Calculations on a (110)-oriented film of AgAuMg₂ (≈9 Å thick, Ag → Pd substitution at the outermost Ag sites) with HSE (remark: doubtful: the k-mesh, or the interpolation on it, may be too coarse) yield a work function of 4.03 eV.
Calculations on Cd₃Mg₂S₃Te₂(11-20) [R3m, no. 160] (6.4 Å thick film) with r²SCAN yield an ionization potential of 5.78 eV.
With GGA-PBEsol, we obtain for IrMnSn [F-43m, no. 216] an elastic constant C44 of 29.44 GPa, a largest spin moment on one atom of 3.473 μB, a Poisson's ratio (Hill average) of 0.396, a longitudinal speed of sound in a polycrystal of 4.017 km/s, a transverse speed of sound in a polycrystal of 1.669 km/s and an elastic Debye temperature of 212.1 K.
Calculations on Au₃CuIn(110) [P2₁/c, no. 14] (8.7 Å thick film) with GGA-PBEsol yield a surface energy of 1.05 J/m2.
Calculations on SbSc₅Te₄(100) [I4/m, no. 87] (9.2 Å thick film) with HISS yield a work function of 3.07 eV.
With GGA-PBEsol, we obtain for the (11-20) face of copper indium sulfide (CuInS₂) [R3m, no. 160] (5.8 Å thick film) an electron affinity of 4.59 eV. In experiments on CuInS2 (chalcopyrite, I-42d), the electron affinity is 4.04 eV.
Calculations on AlNiRuTi [F-43m, no. 216] with HSEsol yield a density of states within about 0.4 eV of the Fermi level of 0.551 states/eV per atom.
With HSE, we obtain for HOSeY [P2₁/m, no. 11] a formation energy of -2.14 eV/atom.
With HSE, we obtain for CdHg₃Te₅Zn(100) [Imm2, no. 44] (6.8 Å thick film) a surface energy of 0.19 J/m2.
With N12, we obtain for AuPdSbSn(11-20) [P3m1, no. 156] (6.3 Å thick film) a work function of 4.08 eV.
Calculations on FeNiTi₄(110) [P4/mmm, no. 123] (8.4 Å thick film) with r²SCAN yield a density of states within about 0.2 eV of the Fermi level of 1.073 states/eV per atom.
Calculations on Pd₅Pt(010) [C2/m, no. 12] (8.2 Å thick film) with GGA-PBEsol yield a work function of 4.99 eV.
Calculations on BeCdSe₂(110) [I-42d, no. 122] (4.0 Å thick film) with HSE yield a surface energy of 0.31 J/m2.
Calculations on ZrRuNiIn [F-43m] with MACE-MPA-0 (machine-learned potential) yield a volume of 16.6 Å³/atom.
Calculations on the (10-11) surface of Cu7In6 [R-3m] (13.3 Å film) with r²SCAN yield a density of states within about 0.2 eV of the Fermi level of 0.291 states/eV per atom.
With r²SCAN+rVV10, we obtain for a sheet of GeSe [R-3m] (1 layer) a hole mass (harmonic mean over directions) of 1.736 m_e.
Calculations on selenium at the silicon position (6-fold site) in benitoite-type BaO₉Si₄ (1/8 substitution) with M06-HF yield a computed widest gap near the Fermi level of 10.15 eV and a computed gap between filled and empty levels of 10.15 eV.
Calculations on BeCdTe₃Zn [P3m1, no. 156] with HSE yield a lattice constant a of 4.307 Å, a lattice constant c of 10.72 Å, a density of 5.493 g/cm³, a mean distance to the nearest neighbour of 2.580 Å and a shortest distance between two atoms of 2.428 Å.
Calculations on CuF₆K₂Na [Fm-3m, no. 225] with GGA-PBEsol (remark: not the ground state; doubtful: a reported test of magnetic order or of stability may not show what is said of it) yield a magnetic moment of 0.20 μB/atom.
With r²SCAN, we obtain for PRhSe [P2₁3, no. 198] a volume of 16.5 Å³/atom.
Calculations on Al₄MgSr(10-10) [P6/mmm, no. 191] (12.0 Å thick film) with GGA-PBEsol yield a work function of 4.11 eV.
With OFR2, we obtain for Ru2Co5Ni3 [P3m1] a density of states within about 0.4 eV of the Fermi level of 1.142 states/eV per atom, a spin polarisation near the Fermi level of -34.19 % and a largest spin moment on one atom of 1.780 μB.
Calculations on Au₂SbSn(11-20) [R3m, no. 160] (6.2 Å thick film) with r²SCAN yield a density of states within about 0.2 eV of the Fermi level of 0.459 states/eV per atom.
Calculations on neutral interstitial carbon in Al₇Au [Fm-3m, no. 225] (cell size N_atoms = 64) with r²SCAN yield a largest shift of a host atom of 0.070 Å.